Calculated properties

crystal & space group & functional & result \\
\hline
Ba$_2$EuV$_2$O$_8$ & R-3m & r²SCAN & mean atomic volume 15 Å^3/atom \\
LaIr3Cu2 & P6/mmm & r²SCAN & elastic modulus c$_{11}$ 306 GPa; elastic modulus c$_{12}$ 167 GPa; elastic modulus c$_{13}$ 123 GPa; elastic modulus c$_{33}$ 301 GPa; elastic modulus c$_{44}$ 80.4 GPa \\
Be$_3$Al$_2$Si$_6$O$_{18}$ & P6/mcc & r²SCAN & zz component of the Be electric-field-gradient tensor in its principal axis system 0.37 ×10²¹ V/m²; asymmetry parameter of the electric field gradient at Be 0.01; size of the Be NMR quadrupolar coupling C$_Q$ 0.474 MHz; max. NQR freq. (Be) 0.237 MHz; zz component of the Al electric-field-gradient tensor in its principal axis system 0.74 ×10²¹ V/m²; asymmetry parameter of the electric field gradient at Al 0.00 \\
Y$_2$ScP$_2$ & P4/mbm & r²SCAN & shear modulus 61.8 GPa; elastic modulus 151 GPa; Poisson ratio 0.22; D$_{calc}$ 4.46 g/cm3; bulk modulus B 91.4 GPa; elastic anisotropy index Aᵁ 0.02 \\
La$_4$Ga$_3$Ge & Pmm2 & r²SCAN & logarithmic derivative of the magnetic moment with respect to volume 0.55; bulk modulus B 53.0 GPa \\
NbNiB$_3$ & Cmcm & r²SCAN & density of electronic states at ε$_F$ 0.45 per eV per atom \\
La$_2$AuSn & Amm2 & r²SCAN & orbital-resolved DOS at E$_F$ for La 5d (eV⁻¹ per La atom) 1.09; orbital-resolved DOS at E$_F$ for La 4f (eV⁻¹ per La atom) 0.094; orbital-resolved DOS at E$_F$ for Au 5d (eV⁻¹ per Au atom) 0.088; orbital-resolved DOS at E$_F$ for Sn 5s (eV⁻¹ per Sn atom) 0.013; orbital-resolved DOS at E$_F$ for Sn 5p (eV⁻¹ per Sn atom) 0.24 \\
Y$_2$NiAu$_3$Al$_4$ & P-4m2 & r²SCAN & plasma energy 5.03 eV; root-mean-square Fermi velocity 6.12 ×10⁵ m/s; resistivity–mean free path product (ρλ) 12.3 ×10⁻¹⁶ Ω m²; plasma frequency along the direction where it is lowest 4.07 eV; maximum plasma energy ħω_p 5.45 eV; resistivity–mean free path product along the best axis 10.3 ×10⁻¹⁶ Ω m² \\
Ba$_3$Au$_3$P$_2$ & Cmcm & r²SCAN+rVV10 & DOS at the Fermi level (SOC included) 0.28 per eV per atom \\
PtGe$_2$ & Pnnm & r²SCAN & minimum Ge–Ge interatomic distance 2.50 Å; nearest-neighbour Pt–Ge distance 2.52 Å \\
YGe$_3$ & Cmcm & r²SCAN & interband ε$_2$ at 3 eV 14; interband ε$_2$ at 5 eV 9.1 \\
CuNpF6 & P-1 & r²SCAN+U & 2p orbital population per F atom (occupied states) 5.5; normalized first moment of the occupied F 2p projected density of states about the VBM -4.27 eV \\